Calculated properties

| formula | space group | system | theory | remark | result |
|---|---|---|---|---|---|
| BaLaScZrO6 | Pc | - | HSE06 | - | theoretical electronic band gap 5.07 eV |
| RbTe2 | No. 139 | - | r2SCAN | - | ΔR between polarizations at 633 nm 84 points |
| Ca2IrNbO6 | No. 14 | - | r2SCAN with independent particles and HSE06's gap, where absorption reaches 1 per μm | - | threshold energy hν for an absorption coefficient of 1 per micron 2.69 eV |
| ZnGa2GeP4 | No. 82 | - | r2SCAN | - | cell volume per atom 20.1 Å3/atom |
| LaTi7O12 | P1 | - | r2SCAN+U | - | bulk elastic modulus 192 GPa |
| Y2Zr3Pt6Sb6 | No. 8 | - | r2SCAN | - | modulus of rigidity (G) 53 GPa; tensile modulus 137 GPa |
| RbTlCu2O2 | P-4m2 | - | r2SCAN+U | - | magnetization M 0.00 μB/atom |
| Sn2As | No. 164 | - | r2SCAN+rVV10 | - | formation energy from the elements 0.01 eV atom⁻¹ |
| (130)-oriented GaSiPN4 surface | No. 9 | - | r2SCAN | may be polar | E_surf 2.33 J/m2 |
| Li3ScTiV3Co5Ge5 | Imm2 | - | r2SCAN+rVV10 | - | crystallographic density Dx 6.75 g cm⁻³; decomposition energy ΔEd (compound minus competing phases) 51 meV per atom; cohesive energy (E_coh) 4.52 eV atom⁻¹ |
| Co3Mn10N13 | R3m | - | r2SCAN | - | crystallographic density Dx 6.25 g cm⁻³; decomposition energy ΔEd (compound minus competing phases) 44 meV per atom; cohesive energy (E_coh) 4.59 eV atom⁻¹; N(EF) 0.37 per eV per atom |
| La8Mg | No. 139 | - | PBEsol | - | bulk elastic modulus 28 GPa |
| WSb2 | No. 12 | - | r2SCAN+rVV10 | - | modulus of rigidity (G) 75 GPa; tensile modulus 188 GPa |
| aluminum monoxycarbide | No. 122 | - | GW (G0W0 from r2SCAN) | - | theoretical electronic band gap 3.39 eV |
| NH4In8(PH4)I10 | No. 81 | - | r2SCAN+rVV10 | - | bulk elastic modulus 15 GPa |
| SnSiAs2 | No. 156 | - | TASK | - | theoretical min. direct gap minus Eg (TASK mGGA) 0.41 eV |
| lithium niobite | No. 160 | - | r2SCAN+rVV10 | - | bulk elastic modulus 167 GPa |
| Sr2BiScO6 | P21/c | - | Boltzmann equation in the hybrid HSE06 | - | fractional contribution of the wave-like channel to κph at room temperature (BTE, HSE06 force constants) 11.46 %; max-to-min anisotropy ratio of the phonon thermal conductivity at room temperature from HSE06 BTE calculations 1.09; HSE06 Boltzmann-transport lattice thermal conductivity κl along the poorest-conducting direction at room temperature 3.59 W/mK; average fractional linewidth Γ/ω at room temperature from the HSE06 phonon BTE 2.84 %; orientation-averaged phonon thermal conductivity at room temperature calculated with the HSE06 hybrid functional 3.8 W/mK |
| Ni3Be2Si2 | No. 160 | - | r2SCAN | - | bulk elastic modulus 185 GPa |
| GeSbTe | P-3m1 | - | r2SCAN+rVV10 | - | modulus of rigidity (G) 16 GPa; tensile modulus 39 GPa |
| Mo4P3Te2 | No. 160 | - | r2SCAN+D4 | - | magnetization M 0.00 μB/atom |
| Mo3ReC4 | P-6m2 | - | r2SCAN | - | crystallographic density Dx 10.60 g cm⁻³; decomposition energy ΔEd (compound minus competing phases) 2 meV per atom; cohesive energy (E_coh) 6.99 eV atom⁻¹; N(EF) 0.19 per eV per atom |
| Hf4Zr6Co9AuSn2Bi8 | P-4 | temperature: 300 | r2SCAN | - | r2SCAN BTE lattice thermal conductivity along c at room temperature 8.51 W/mK |
| Zr6ON2 | Pnnm | - | anisotropic Eliashberg theory in PBEsol | - | anisotropic Eliashberg Tc 3.2 K |